Crystal  Symmetry  Case  experimental value  Method  Remark  Result
B7 In1 N8  Cmm2  -  -  rev-vdW-DF2  -  average electron effective mass 0.75 m₀
Ag1 Cu1 Pd1 Sn1  F4̄3m  -  -  PET-MAD-S 1.6 (machine-learned potential)  -  ΔEf -0.1 eV atom⁻¹
Ag5 O6 Pb1 Sn1  P312  -  -  DFT (LDA)  -  calculated energy gap 0.0 eV
Ge5 Si3 Sn2  I4̄m2  -  -  MACE-MPA-0 (machine-learned potential)  -  ΔEf 0.1 eV atom⁻¹
Al1 B3 N4  Imm2  pressure: 1 GPa  -  GFN1-xTB (tight binding)  doubtful: it relaxed to a cell whose proportions differ from the given one's by over 8%  average electron effective mass 1.32 m₀
C1 Ge1 S4  I4̄  in the unit cell of GeSiS₄  -  DFT-PBEsol  without LO-TO splitting  highest phonon wavenumber at q = 0 (without LO–TO splitting) 646 cm^-1
N2 O1 Si1 Zr1  Cc  -  -  SevenNet-l3i5 (machine-learned potential)  -  ΔEf -1.8 eV atom⁻¹
2H-silicon carbide  -  +2.4% equibiaxial strain in (101̄0)  unstrained SiC (alpha, wurtzite, P63mc): hole mass = 1 m_e (300 K)  RPBE  -  mh* (harmonic average over directions) 0.617 m₀; ΔE vs. the undeformed cell 19.01 meV atom⁻¹; average in-plane stress (tensile positive) 11.47 GPa